Calculated properties

We ran GGA-PBEsol on YScN2 [P4/mmm] (strained +3.6% in shear between [001] and [110]) and found that its strain energy Es is 7.329 meV atom⁻¹ and its stress in shear is 5.102 GPa. When a 2D slab of WMoO6 (biaxial in-plane strain ε = -1.5%) is calculated with GGA-PBEsol, the strain energy Es is 6.898 meV atom⁻¹ and the average in-plane stress σ2D (+ tensile, − compressive) is -3.698 N/m. We ran GGA-PBEsol on Ge3Si3N8 [R-3m] (+3.6% axial strain in the [1-100] direction) (remark: doubtful) and found that its strain energy Es is 18.02 meV atom⁻¹. We ran SevenNet-l3i5 (machine-learned potential) on HfZrO4 [Pc] (-0.5% biaxial strain parallel to (010)) and found that its strain energy Es is 0.449 meV atom⁻¹ and its average in-plane stress (tensile positive) is -1.197 GPa. When Ba3IrMn2O9 [R3m] (-3% biaxial strain parallel to (0001)) is calculated with MACE-MPA-0 (machine-learned potential), the strain energy Es is 15.38 meV atom⁻¹ and the average in-plane stress (tensile positive) is -6.119 GPa. When Ni4SiGe3 [Pmn21] (-3% axial strain in the [001] direction) is calculated with GGA-PBEsol (remark: doubtful), the strain energy Es is 4.613 meV atom⁻¹. When W4GeSi7 [Pm] (-1.6% biaxial strain parallel to (001)) is calculated with MACE-MPA-0 (machine-learned potential), the strain energy Es is 14.41 meV atom⁻¹ and the average in-plane stress (tensile positive) is -10.79 GPa. When Li2ZrTeO6 [R3] (-1.6% biaxial strain in the (0001) plane) is calculated with LDA+SOC, the strain energy Es is 3.925 meV atom⁻¹ and the average in-plane stress (tensile positive) is -3.894 GPa. We ran GGA-PBE on MgZn3O4 [P3m1] (-1% axial strain in the [0001] direction) and found that its strain energy Es is 0.497 meV atom⁻¹ and its stress along the uniaxial loading direction (positive for tension) is -1.293 GPa. We ran PET-OMat-S+D3(BJ) (machine-learned potential) on Hg5SeTe4 [Cm] (+1% biaxial strain parallel to (001)) and found that its strain energy Es is 1.007 meV atom⁻¹ and its average in-plane stress (tensile positive) is 0.465 GPa. When BaHfN2 [R3m] (-2.4% biaxial strain in the (0001) plane) is calculated with LDA, the strain energy Es is 14.79 meV atom⁻¹ and the average in-plane stress (tensile positive) is -5.487 GPa. When GeSiO4 [C2] (+1.5% axial strain in the [001] direction) is calculated with CHGNet 0.3.0 (machine-learned potential), the strain energy Es is -0.002 meV atom⁻¹ and the stress along the uniaxial loading direction (positive for tension) is -0.019 GPa.